First-principles data

1. GaP$_{0.25}$Sb$_{0.75}$/In$_{0.875}$Al$_{0.125}$P heterojunction on a (110) InP substrate: HSE06 + SOC conduction band discontinuity ΔE$_c$ (positive if higher in In$_{0.875}$Al$_{0.125}$P) -0.350 eV, valence band discontinuity ΔE$_v$ (positive if higher in GaP$_{0.25}$Sb$_{0.75}$) 1.03 eV, computed energy gap of GaP$_{0.25}$Sb$_{0.75}$ 0.861 eV, computed energy gap of In$_{0.875}$Al$_{0.125}$P 1.54 eV
2. In$_{0.875}$Al$_{0.125}$P/Al$_{0.375}$Ga$_{0.625}$As heterojunction on a (001) GaAs substrate: HSE06 + SOC conduction band discontinuity ΔE$_c$ (positive if higher in Al$_{0.375}$Ga$_{0.625}$As) 0.308 eV, valence band discontinuity ΔE$_v$ (positive if higher in In$_{0.875}$Al$_{0.125}$P) -0.211 eV, computed energy gap of In$_{0.875}$Al$_{0.125}$P 1.72 eV, computed energy gap of Al$_{0.375}$Ga$_{0.625}$As 1.81 eV
3. Ge/Si$_{0.1875}$Ge$_{0.8125}$ heterojunction on a (001) Ge substrate: HSE06 + SOC conduction band discontinuity ΔE$_c$ (positive if higher in Si$_{0.1875}$Ge$_{0.8125}$) -0.00922 eV, valence band discontinuity ΔE$_v$ (positive if higher in Ge) 0.117 eV, computed energy gap of Ge 0.716 eV, computed energy gap of Si$_{0.1875}$Ge$_{0.8125}$ 0.824 eV
4. Ba$_{0.5}$Pb$_{0.5}$HfO$_3$/PbSnO$_3$ heterojunction on a (001) PbSnO$_3$ substrate: a dielectric-dependent hybrid + SOC (remark: this method failed a lab check: barrier for electrons) conduction band discontinuity ΔE$_c$ (positive if higher in PbSnO$_3$) -0.926 eV
5. In$_{0.1875}$Al$_{0.3125}$Ga$_{0.5}$Sb/GaAs$_{0.0625}$Sb$_{0.9375}$ heterojunction on a (001) GaAs$_{0.0625}$Sb$_{0.9375}$ substrate: HSE06 + SOC conduction band discontinuity ΔE$_c$ (positive if higher in GaAs$_{0.0625}$Sb$_{0.9375}$) -0.336 eV, valence band discontinuity ΔE$_v$ (positive if higher in In$_{0.1875}$Al$_{0.3125}$Ga$_{0.5}$Sb) -0.0292 eV, computed energy gap of In$_{0.1875}$Al$_{0.3125}$Ga$_{0.5}$Sb 0.926 eV, computed energy gap of GaAs$_{0.0625}$Sb$_{0.9375}$ 0.561 eV
6. InAs0.375P0.625/In0.625Al0.375As on In0.625Al0.375As(001): HSE06 + SOC conduction band discontinuity ΔE$_c$ (positive if higher in In$_{0.625}$Al$_{0.375}$As) 0.218 eV, valence band discontinuity ΔE$_v$ (positive if higher in InAs$_{0.375}$P$_{0.625}$) -0.0317 eV, computed energy gap of InAs$_{0.375}$P$_{0.625}$ 0.947 eV, computed energy gap of In$_{0.625}$Al$_{0.375}$As 1.13 eV
7. NaTaO3/KTaO3 on KTaO3(001): a dielectric-dependent hybrid + SOC (remark: this method failed a lab check: barrier for electrons) conduction band discontinuity ΔE$_c$ (positive if higher in KTaO$_3$) -0.330 eV
8. In$_{0.1875}$Al$_{0.8125}$As/Al$_{0.6875}$Ga$_{0.3125}$As$_{0.625}$Sb$_{0.375}$ heterojunction on a (001) Al$_{0.6875}$Ga$_{0.3125}$As$_{0.625}$Sb$_{0.375}$ substrate: HSE06 + SOC conduction band discontinuity ΔE$_c$ (positive if higher in Al$_{0.6875}$Ga$_{0.3125}$As$_{0.625}$Sb$_{0.375}$) 0.210 eV, valence band discontinuity ΔE$_v$ (positive if higher in In$_{0.1875}$Al$_{0.8125}$As) -0.453 eV, computed energy gap of In$_{0.1875}$Al$_{0.8125}$As 1.82 eV, computed energy gap of Al$_{0.6875}$Ga$_{0.3125}$As$_{0.625}$Sb$_{0.375}$ 1.58 eV
9. K$_{0.5}$Ag$_{0.5}$NbO$_3$/SrHf$_{0.75}$Sn$_{0.25}$O$_3$ heterojunction on a (001) PrScO$_3$ substrate: a dielectric-dependent hybrid + SOC (remark: this method failed a lab check: barrier for electrons) conduction band discontinuity ΔE$_c$ (positive if higher in SrHf$_{0.75}$Sn$_{0.25}$O$_3$) 3.16 eV
10. GaSb/In0.1875Al0.125Ga0.6875Sb on InP0.6875Sb0.3125(001): HSE06 + SOC conduction band discontinuity ΔE$_c$ (positive if higher in In$_{0.1875}$Al$_{0.125}$Ga$_{0.6875}$Sb) 0.0288 eV, valence band discontinuity ΔE$_v$ (positive if higher in GaSb) -0.0173 eV, computed energy gap of GaSb 0.610 eV, computed energy gap of In$_{0.1875}$Al$_{0.125}$Ga$_{0.6875}$Sb 0.622 eV
11. Mg$_{0.3125}$Zn$_{0.6875}$O/ZnO heterojunction on a (0001) Mg$_{0.3125}$Zn$_{0.6875}$O substrate: HSE06 + SOC conduction band discontinuity ΔE$_c$ (positive if higher in ZnO) -0.455 eV, computed energy gap of Mg$_{0.3125}$Zn$_{0.6875}$O 3.15 eV, computed energy gap of ZnO 2.47 eV
12. β-Al$_{0.75}$Ga$_{1.25}$O$_3$/β-Al$_{0.5}$In$_{0.25}$Ga$_{1.25}$O$_3$ heterojunction on a ($\bar{2}$01) β-Al$_{0.5}$In$_{0.25}$Ga$_{1.25}$O$_3$ substrate: a dielectric-dependent hybrid + SOC conduction band discontinuity ΔE$_c$ (positive if higher in β-Al$_{0.5}$In$_{0.25}$Ga$_{1.25}$O$_3$) -0.243 eV, computed energy gap of β-Al$_{0.75}$Ga$_{1.25}$O$_3$ 5.62 eV, computed energy gap of β-Al$_{0.5}$In$_{0.25}$Ga$_{1.25}$O$_3$ 5.13 eV